First-principles data

With r²SCAN+rVV10, we obtain for Rb2ZrTe3 in P21/c a V/N of 38 A^3/atom. With r²SCAN, we obtain for Sr3Sc4O9 in R3 a V/N of 14 A^3/atom. Calculations on Hf4AlN2 in Cmcm with r²SCAN yield a V/N of 15 A^3/atom. With r²SCAN+D4, we obtain for B16PoSe15 in Cm a V/N of 17 A^3/atom.